Calculated properties

Calculations on Pb4Zr2Sb2O13 (Imm2) (at 6 GPa) with r2SCAN yield a mean atomic volume of 14.0 Å³/atom.

Calculations on an ultrathin sheet of VTaAs₂Br₂ (ε_biax = +1% in plane) with PBE (remark: doubtful) yield a work function φ of 3.93 eV.

With PBE+U, we obtain for FeNi3Ge2O8 (P21/c) a net magnetization of 0.00 μB per atom.

With PBE, we obtain for In7Sb (P-6m2) a mean atomic volume of 28.0 Å³/atom.

With LDA, we obtain for ordered W₀.₂₅Mo₀.₇₅Te₂ (P6̄m2, no. 187) (-1% uniaxial strain parallel to [112̄0]) a mean atomic volume of 24.2 Å³/atom.

Calculations on an ultrathin sheet of WS₂ with LAK yield an IP of 5.87 eV.

With PET-OMAD-S (machine-learned potential), we obtain for In₄Ga₃P₅As₂ (R3m, no. 160) a G_Hill of 33.60 GPa, a modulus of elasticity (Hill average) of 86.02 GPa, an elastic modulus C11 of 115.5 GPa, an elastic modulus C12 of 41.80 GPa, an elastic modulus C13 of 35.89 GPa and an elastic modulus C33 of 128.4 GPa.

Calculations on marcasite FeS2 (Pnnm) (+2% biaxial strain in the (001) plane, other dimensions held) with PBE yield a strain energy per atom of 11.77 meV per atom and a direction-averaged in-plane stress σ_ip (positive for tension) of 6.816 GPa.

Calculations on ZnCr₂O₄ (Fd3̄m, no. 227) ((001) plane strained biaxially by +1.2%) with rigid-ion Morse (force field) (remark: not the ground state) yield a strain energy per atom of 2.267 meV per atom and a direction-averaged in-plane stress σ_ip (positive for tension) of 2.868 GPa.

Calculations on L12 Pd3Sn (Pm-3m) with PBE yield a lowest zone-center optical phonon frequency (negative if imaginary) of 103.6 cm⁻¹.

Calculations on SnGe3 (P-3m1) (+1.6% biaxial strain in the (0001) plane, other dimensions held) with LDA yield a strain energy per atom of 6.011 meV per atom and a direction-averaged in-plane stress σ_ip (positive for tension) of 2.347 GPa.

Calculations on La2AuZn (P4/mmm) (+0.8% biaxial strain in the (001) plane) with PET-OMat-S (machine-learned potential) yield a mean atomic volume of 26.9 Å³/atom.

With PBEsol, we obtain for Y₂ScInN₄ (R3m, no. 160) (remark: without LO-TO splitting) an ω_max(Γ) of 586 cm⁻¹.

With PBEsol, we obtain for Co₃Pd₂ (C2/m, no. 12) a heat of formation of 0.08 eV/atom.

With SCAN, we obtain for MgHfH₃ (Cmcm, no. 63) (remark: doubtful: it includes the strain energy of another functional's geometry) a heat of formation of -0.21 eV/atom.

With rVV10, we obtain for TiTa₃O₈ (P2/m, no. 10) a net magnetization of 0.06 μB per atom.

Calculations on LiFeP (P4/nmm) (-1.5% uniaxial strain along [001]) with PBEsol yield a mean atomic volume of 12.8 Å³/atom.

With PBE+U, we obtain for Mn₂WO₆ (Cmce, no. 64) a heat of formation of -1.91 eV/atom.

Calculations on Sr₂ScTaO₆ (Pmm2, no. 25) with PBE yield a mean atomic volume of 13.7 Å³/atom.

With rev-vdW-DF2, we obtain for 1T-HfSe2 (P-3m1) (remark: without LO-TO splitting) an ω_max(Γ) of 215 cm⁻¹.

Calculations on Co3Pd3In2Sn2 (Pmm2) with PBE+rVV10L (remark: doubtful: it includes the strain energy of another functional's geometry) yield a heat of formation of -0.11 eV/atom.

With LDA, we obtain for ordered Sn₀.₂₅Si₀.₂₅Ge₀.₅ (R3m, no. 160) ((0001) plane strained biaxially by +0.8%) a mean atomic volume of 24.5 Å³/atom.

With LDA, we obtain for BaZrGe₂ (Pmn2₁, no. 31) (+1% uniaxial strain parallel to [010]) a lattice parameter along the a axis of 3.865 Å, a length of lattice vector b of 8.752 Å, a c lattice constant of 5.482 Å, a density of 6.695 g/cm3, a mean nearest-neighbour distance of 2.761 Å and a shortest Ge–neighbor distance in the first coordination shell of 2.593 Å.

Calculations on PbSi₃C₂Ge₂ (Pm, no. 6) (20 GPa) with r2SCAN yield a mean atomic volume of 14.0 Å³/atom.